crystal, space group, case, functional, remark, result, lab value
Fe, I4/mmm, "neutral Fe vacancy, 32-atom cell", GGA-PBE, -, electronic density of states near the Fermi level (within about 0.4 eV) 1.295 states/eV per atom; spin polarization ratio near the Fermi energy 0.02 %; total spin moment m_s of the cell 2.547 Bohr magnetons; maximum local spin moment 2.063 Bohr magnetons, -
ordered Cd0.5Zn0.5Se0.5Te0.5, P3m1, "neutral Cd vacancy (VCd), calculated in a cell of 36 atoms", GGA-PBEsol, -, average outward displacement of the defect's nearest neighbors -0.234 Å; maximum change in position of a host atom 0.238 Å, -
MgO (001) surface, -, film thickness 8.4 Å, r²SCAN, -, average distance from each atom to its closest neighbor 2.090 Å; slab thickness d between the centres of the outermost atoms 6.347 Å; shortest interatomic distance 2.082 Å, -
PtIrSi2 (100) surface, Pmn2_1, film thickness 7.1 Å, GGA-PBEsol, -, work function φ 4.96 eV, -
CoTi (110) surface, Pm-3m, film thickness 6.2 Å, GGA-PBE, doubtful, calculated bandgap 0.00 eV, "bulk CoTi (Pm-3m): band gap 0 eV (a metal, no gap)"
B2 RuTi (110) surface, -, film thickness 10.9 Å, r²SCAN, -, electronic density of states near the Fermi level (within about 0.2 eV) 0.626 states/eV per atom, -
GaAlN2, P3m1, "neutral Ga vacancy (site 2 of 2), 32-atom cell, from the pure elements", GGA-PBE, doubtful: it includes the strain energy of another functional's geometry, formation enthalpy 7.01 eV, -
Ca2Si3C, R32, "neutral Ca vacancy (next to 2 C, 6 Ca and 12 Si), 24-atom cell", GGA-PBE, -, electronic density of states near the Fermi level (within about 0.4 eV) 0.295 states/eV per atom, -
MgCu3, R-3m, "(11-20) surface, 4.1 Å film", GGA-PBEsol, -, work function φ 3.68 eV, -
W2MoS4Se2, Cm, "two-dimensional structure, 1 layer thick", r²SCAN+D3(BJ), -, electron affinity (EA) 3.96 eV, -
Cr, Im-3m, "(111) surface, 7.3 Å film", r²SCAN+rVV10, -, surface formation energy 4.09 J/m2, "Cr (bcc, Im-3m): mean surface energy 2.2 J/m²"
Cd2MnS3 (010) surface, Imm2, film thickness 18.1 Å, MACE-MPA-0 (machine-learned potential), -, surface formation energy 0.37 J/m2, -